{"formula": "Br2 on a distorted clean cubic TaN(100) surface", "case": "coverage 0.65 per nm², reacted: split into 2 × Br (on Ta), 1 Br-Br bond opened", "xc": "vdW-DF2", "remark": "the thin slab distorts; the surface is metastable, as it has a lower form", "shortest Br_ads–Ta_surf bond distance [Å]": 2.60}